DFT-r2SCAN gives Ce3LaNa4S8 (R-3m) a main component Vzz of the EFG tensor at La of 5.15 ×10²¹ V/m², a lanthanum electric field gradient (EFG) asymmetry parameter of 0.00, an unsigned quadrupole coupling constant (QCC) of La of 25.6 MHz and a highest-frequency La NQR line of 5.49 MHz. DFT-r2SCAN gives Cu3Mg2 (Cmce) a main component Vzz of the EFG tensor at Mg of -1.28 ×10²¹ V/m², a magnesium electric field gradient (EFG) asymmetry parameter of 0.01, an unsigned quadrupole coupling constant (QCC) of Mg of 6.18 MHz and a highest-frequency Mg NQR line of 1.85 MHz. r²SCAN+rVV10 gives H2SI2 (P21/c) a main component Vzz of the EFG tensor at S of 12.2 ×10²¹ V/m², a sulfur electric field gradient (EFG) asymmetry parameter of 0.92, an unsigned quadrupole coupling constant (QCC) of S of 20.4 MHz and a highest-frequency S NQR line of 11.6 MHz. DFT-r2SCAN gives NbRh2Cu (P4/mmm) a main component Vzz of the EFG tensor at Cu of -2.79 ×10²¹ V/m², a copper electric field gradient (EFG) asymmetry parameter of 0.00, an unsigned quadrupole coupling constant (QCC) of Cu of 14.8 MHz and a highest-frequency Cu NQR line of 7.42 MHz. DFT-r2SCAN predicts that ZnFeV (P3m1) has a main component Vzz of the EFG tensor at V of 0.32 ×10²¹ V/m², a vanadium electric field gradient (EFG) asymmetry parameter of 0.00, an unsigned quadrupole coupling constant (QCC) of V of 0.402 MHz, a highest-frequency V NQR line of 0.086 MHz, a main component Vzz of the EFG tensor at Fe of -0.97 ×10²¹ V/m² and an iron electric field gradient (EFG) asymmetry parameter of 0.00. DFT-r2SCAN gives Al2Ni3La3 (Pnma) a main component Vzz of the EFG tensor at Al of -2.40 ×10²¹ V/m², an aluminum electric field gradient (EFG) asymmetry parameter of 0.53, an unsigned quadrupole coupling constant (QCC) of Al of 8.51 MHz and a highest-frequency Al NQR line of 2.43 MHz. DFT-r2SCAN predicts that SrCa2YS4 (P2/m) has a main component Vzz of the EFG tensor at Sr of -1.08 ×10²¹ V/m², a strontium electric field gradient (EFG) asymmetry parameter of 0.07, an unsigned quadrupole coupling constant (QCC) of Sr of 7.98 MHz, a highest-frequency Sr NQR line of 1.33 MHz, a main component Vzz of the EFG tensor at Y of -0.70 ×10²¹ V/m² and an yttrium electric field gradient (EFG) asymmetry parameter of 0.43. r²SCAN+U gives ZrFeSr2O6 (P4/mmm) a main component Vzz of the EFG tensor at Zr of 13.0 ×10²¹ V/m², a zirconium electric field gradient (EFG) asymmetry parameter of 0.00, an unsigned quadrupole coupling constant (QCC) of Zr of 55.4 MHz and a highest-frequency Zr NQR line of 16.6 MHz.